Within r²SCAN, FeLuSi in Cmcm (remark: doubtful: it relaxed to a cell whose proportions differ from the given one's by over 8%) is found to have a minimum optical phonon frequency ω_min at the Γ point (imaginary modes negative) of 102.1 cm^-1.
Within r²SCAN, CdH12O9Te in R3 is found to have a minimum optical phonon frequency ω_min at the Γ point (imaginary modes negative) of 55.67 cm^-1.